Computed values

ωB97M-V/SMD//B3LYP-D4 with 12 explicit outer waters run on aqueous half-reaction [Pt(OH)3(H2O)3]⁺ + 2 H⁺ + 2 e⁻ ⇌ [Pt(OH)(H2O)3]⁺ + 2 H2O (remark: the method's mean absolute error on like measurements is 0.19 V) finished: E° vs SHE = 0.95 V
ωB97M-V/C-PCM//B3LYP-D4 with no outer waters and a literature proton hydration energy run on aqueous half-reaction [Ce(HO2)3(H2O)4]⁺ + e⁻ ⇌ [Ce(HO2)3(H2O)3] + H2O, ligand, in any protonation state: peroxide (remark: the same calculation in ωB97M-V/SMD missed its lab check) finished: E° vs SHE = 0.62 V
ωB97M-V/C-PCM//B3LYP-D4 with no outer waters run on aqueous half-reaction [MoOF(OH)2(H2O)2] + H⁺ + e⁻ ⇌ [MoF(OH)3(H2O)2] (remark: the same calculation in ωB97M-V/SMD missed its lab check) finished: E° vs SHE = -0.28 V
ωB97M-V/SMD//B3LYP-D4 with no outer waters and a literature proton hydration energy run on the aqueous half-reaction [Cu(C3H5NO2S)(H2O)3] + e⁻ ⇌ [Cu(C3H5NO2S)(H2O)]⁻ + 2 H2O, ligand, in any protonation state: L-cysteinate (remark: this method missed its lab check; the method's mean absolute error on like measurements is 0.49 V) finished: E° vs SHE = 0.13 V
LC-ωPBE-D3(BJ)/SMD//B3LYP-D4 with no outer waters and a literature proton hydration energy run on aqueous half-reaction [SeO2(OH)2] + 2 e⁻ ⇌ [SeO3]²⁻ + H2O (remark: the same calculation in ωB97M-V/SMD missed its lab check; the method's mean absolute error on like measurements is 0.44 V) finished: E° vs SHE = 0.52 V
r²SCAN-D4/SMD//B3LYP-D4 with no outer waters and a literature proton hydration energy run on aqueous half-reaction [Ru(C3H4N2)(H2O)5]³⁺ + e⁻ ⇌ [Ru(C3H4N2)(H2O)5]²⁺, ligand, in any protonation state: pyrazole (remark: the same calculation in ωB97M-V/SMD missed its lab check; the method's mean absolute error on like measurements is 0.26 V) finished: E° vs SHE = 0.47 V
PBE0-D3(BJ)/SMD//B3LYP-D4 with no outer waters and a literature proton hydration energy run on aqueous half-reaction [MoOF3(H2O)2] + e⁻ ⇌ [MoF3(OH)2(H2O)]⁻ (remark: the same calculation in ωB97M-V/SMD missed its lab check; the method's mean absolute error on like measurements is 0.38 V) finished: E° vs SHE = -0.50 V
r²SCAN-D4/SMD//B3LYP-D4 with 12 explicit outer waters run on half-reaction [VO2(H2O)4]⁺(aq) + H⁺(aq) + e⁻ → [VO(OH)(H2O)4]⁺(aq) (remark: the method's mean absolute error on like measurements is 0.30 V) finished: E° vs SHE = 0.42 V
r²SCAN-D4/SMD//B3LYP-D4 with no outer waters and a literature proton hydration energy run on aqueous half-reaction [Au(C2O4)(OH)(H2O)] + 2 e⁻ ⇌ [Au(C2O4)(OH)]²⁻ + H2O, ligand, in any protonation state: oxalate (remark: the same calculation in ωB97M-V/SMD missed its lab check; the method's mean absolute error on like measurements is 0.26 V) finished: E° vs SHE = 0.73 V
LC-ωPBE-D3(BJ)/SMD//B3LYP-D4 with no outer waters and a literature proton hydration energy run on aqueous half-reaction [Au(C2O4)(H2O)2]⁺ + 2 e⁻ ⇌ [Au(C2O4)(H2O)]⁻ + H2O, ligand, in any protonation state: oxalate (remark: the same calculation in ωB97M-V/SMD missed its lab check; the method's mean absolute error on like measurements is 0.44 V) finished: E° vs SHE = 1.32 V
ωB97M-V/SMD//B3LYP-D4 with 12 explicit outer waters run on [VOF2(H2O)3]⁺/⁰ couple in water (remark: the method's mean absolute error on like measurements is 0.19 V) finished: E° vs SHE = 1.44 V
DLPNO-CCSD(T)/CBS//B3LYP-D4 plus ωB97M-V/SMD solvation with no outer waters and a literature proton hydration energy run on electrode reaction [AuCl(OH)(H2O)2]⁺ + 2 e⁻ = [AuCl(OH)]⁻ + 2 H2O in water (remark: the same calculation in ωB97M-V/SMD missed its lab check; the method's mean absolute error on like measurements is 0.29 V) finished: E° vs SHE = 1.41 V
ωB97M-V/SMD//B3LYP-D4 with 12 explicit outer waters run on [RuF2(H2O)4]⁺/⁰ couple in water (remark: the method's mean absolute error on like measurements is 0.19 V) finished: E° vs SHE = -0.12 V
PBE0-D3(BJ)/SMD//B3LYP-D4 with no outer waters run on the aqueous half-reaction [MoO(OH)4]⁻ + H2O + H⁺ + e⁻ ⇌ [Mo(OH)5(H2O)]⁻ (remark: the same calculation in ωB97M-V/SMD missed its lab check; the method's mean absolute error on like measurements is 0.38 V) finished: E° vs SHE = -0.95 V
r²SCAN-D4/SMD//B3LYP-D4 with 12 explicit outer waters run on [RuF3(H2O)3]⁺/⁰ couple in water (remark: the method's mean absolute error on like measurements is 0.30 V) finished: E° vs SHE = 0.61 V
ωB97M-V/C-PCM//B3LYP-D4 with no outer waters run on the aqueous half-reaction [Sn(OH)2(H2O)4]²⁺ + 2 H⁺ + 2 e⁻ ⇌ [Sn(H2O)5]²⁺ + H2O (remark: the same calculation in ωB97M-V/SMD missed its lab check) finished: E° vs SHE = 0.58 V
r²SCAN-D4/SMD//B3LYP-D4 with 12 explicit outer waters run on aqueous half-reaction [Co(C5H7O2)(H2O)4]²⁺ + e⁻ ⇌ [Co(C5H7O2)(H2O)4]⁺, ligand, in any protonation state: acetylacetonate (remark: the method's mean absolute error on like measurements is 0.30 V; a ligand is largely a radical, so the oxidation state is only formal) finished: E° vs SHE = 1.23 V
PBE0-D3(BJ)/SMD//B3LYP-D4 with 12 explicit outer waters run on aqueous half-reaction [CrCl2(H2O)4]⁺ + e⁻ ⇌ [CrCl2(H2O)3] + H2O (remark: the method's mean absolute error on like measurements is 0.19 V) finished: E° vs SHE = -0.26 V
r²SCAN-D4/SMD//B3LYP-D4 with no outer waters run on aqueous half-reaction [Fe(OH)(H2O)5]²⁺ + H⁺ + e⁻ ⇌ [Fe(H2O)6]²⁺ (remark: the same calculation in ωB97M-V/SMD missed its lab check; the method's mean absolute error on like measurements is 0.26 V) finished: E° vs SHE = 0.69 V
r²SCAN-D4/SMD//B3LYP-D4 with 12 explicit outer waters run on aqueous half-reaction [Co(C2H7NO)(H2O)4]³⁺ + e⁻ ⇌ [Co(C2H7NO)(H2O)4]²⁺, ligand, in any protonation state: ethanolamine (remark: the method's mean absolute error on like measurements is 0.30 V) finished: E° vs SHE = 0.68 V
r²SCAN-D4/SMD//B3LYP-D4 with 12 explicit outer waters run on aqueous half-reaction [Ce(OH)4(H2O)2] + H⁺ + e⁻ ⇌ [Ce(OH)3(H2O)3] (remark: the method's mean absolute error on like measurements is 0.30 V; Ce's f orbital was held fixed, which can move it by several kJ/mol) finished: E° vs SHE = 0.61 V
PBE0-D3(BJ)/SMD//B3LYP-D4 with no outer waters run on reduction [SnCl2(OH)3(H2O)]⁻ + 2 H⁺ + 2 e⁻ → [SnCl2(OH)]⁻ + 3 H2O in aqueous solution (remark: the same calculation in ωB97M-V/SMD missed its lab check; the method's mean absolute error on like measurements is 0.38 V) finished: E° vs SHE = 0.47 V
ωB97M-V/SMD//B3LYP-D4 with 12 explicit outer waters run on aqueous half-reaction [Ru(C2H7NO)(H2O)4]³⁺ + e⁻ ⇌ [Ru(C2H7NO)(H2O)4]²⁺, ligand, in any protonation state: ethanolamine (remark: the method's mean absolute error on like measurements is 0.19 V) finished: E° vs SHE = 0.20 V
ωB97M-V/C-PCM//B3LYP-D4 with no outer waters run on aqueous half-reaction [Cu(OH)3(H2O)]⁻ + H⁺ + e⁻ ⇌ [Cu(OH)2]⁻ + 2 H2O (remark: the same calculation in ωB97M-V/SMD missed its lab check) finished: E° vs SHE = 1.15 V